transition state of the gas-phase protolysis ScCp2Cl + HI → ScCpClI + CpH, singlet path
functional: ωB97X-D3(BJ)
Sc-C distance (breaking bond): 2.49 Å
Sc-C Mayer bond order (breaking bond): 1.52
H-I distance (breaking bond): 1.79 Å
H-I Mayer bond order (breaking bond): 0.59
Sc-I distance (forming bond): 2.95 Å
Sc-I Mayer bond order (forming bond): 0.51